Computed values

| Formula | Method | Remark | Standard deviation over sites of the Fermi level, counted upwards from the conduction band minimum, at which the ion takes two electrons and parts into a neutral O vacancy and a distant ion (charge +1) [eV] |
|---|---|---|---|
| chlorine substituting for oxygen in amorphous In2O3 | HISS | a learned potential made the glass; not checked against measurements; the sites that gave a value needn't be typical; some of the neutral vacancies are shallow in r2SCAN, and may ionise in a larger cell | 0.13 |